Computed values

compound, space group, case, method, result
tetragonal Au4VO4, "I-42m, No. 121", -, DFT (LDA), V/N 14.5 Å³ per atom
orthorhombic Hf3SiO8, "Immm, No. 71", uniaxial strain ε = -1.6% along [010], DFT-PBE, computed smallest direct gap 2.681 eV
tetragonal Ta2Co, "I4/mcm, No. 140", (001)-plane biaxial strain: +2%, rSCAN, density of states N(E) averaged over approximately E_F ± 0.2 eV 0.880 states/eV per atom
Au3Cu3Sn2, Amm2, +1.5% uniaxial strain along [100], PET-OMat-S (machine-learned potential), V/N 17.5 Å³ per atom